Calculated properties

| Crystal | Symmetry | Theory | Result |
|---|---|---|---|
| LuNi4B | P6/mmm | DFT-r2SCAN | interband ε2 (0.5 eV) 81; interband ε2 (0.75 eV) 65; interband ε2 (1 eV) 48; interband ε2 (1.25 eV) 31; interband ε2 (1.5 eV) 27; interband ε2 (2 eV) 25 |
| Mn2F7 | P-1 | DFT-HSE06 | calculated band gap 4.2 eV |
| η2-CuAl | - | DFT-r2SCAN | reflectance (450 nm) 61 %; reflectance (550 nm) 54 %; reflectance (633 nm) 50 %; reflectance (650 nm) 51 % |
| Rb3CaPu2S6 | C2/m | r2SCAN+rVV10 | sizes of spin moments (with spin-orbit coupling, Pu) 4.20 μB; net spin moment (with spin-orbit coupling) 8.69 μB per formula unit |
| Ho2Si4CN6 | P21/c, #14 | DFT-r2SCAN | electron mass (at 13° from a) 1.0 m_e; electron mass (along b) 2.0 m_e; electron mass (at 13° from the normal to the ab plane) 3.2 m_e |
| K2NaIrBr6 | R-3, #148 | r2SCAN+rVV10 | nearest neighbours (Ir–Br) 2.50 Å; nearest neighbours (Na–Br) 2.88 Å; nearest neighbours (K–Br) 3.25 Å |
| CrFe8 | I4/mmm, #139 | DFT-r2SCAN | resistivity times mean free path along worst axis 13.9 ×10⁻¹⁶ Ω m²; spin polarisation of current 42 % |
| Ni7As2Te | I4/mmm, #139 | DFT-r2SCAN | formation energy -0.1 eV/atom |
| NiPtAl2 | P4/mmm, #123 | DFT-r2SCAN | resistivity times mean free path along worst axis 8.78 ×10⁻¹⁶ Ω m² |
| Cs3SnPSe7 | P-1, #2 | r2SCAN+rVV10 | formation energy -0.9 eV/atom |
| VC10O6N3H8 | C2, #5 | r2SCAN+rVV10 | mean Bader charge (V) 2.22 e; mean Bader charge (C) 0.65 e; mean Bader charge (O) -1.12 e; mean Bader charge (N) -1.37 e; mean Bader charge (H) 0.26 e |
| Ni3Al2 | P4/mmm | DFT-r2SCAN | interband ε2 (0.5 eV) 89; interband ε2 (0.75 eV) 41; interband ε2 (1 eV) 23; interband ε2 (1.25 eV) 18; interband ε2 (1.5 eV) 15; interband ε2 (2 eV) 11 |
| NaCuCrCl6 | C2, #5 | r2SCAN+U shifted to the HSE06 gap | refractive index at long wavelengths 1.84; electronic permittivity 3.40; refractive index at 589 nm 1.90; birefringence at long wavelengths 0.141; birefringence at 589 nm 0.179; onset of direct absorption at 1 per μm 3.13 eV |
| SrYAuSe3 | Cmcm, #63 | r2SCAN+rVV10 | bulk modulus 55 GPa |
| K2PbCoCl6 | P-1, #2 | r2SCAN+U+rVV10 | energy above hull 47 meV/atom; density 3.41 g/cm³; formation energy with spin-orbit coupling -1.571 eV/atom |
| spinel zinc gallate | - | GW (G0W0 from r2SCAN) | calculated band gap 5.0 eV |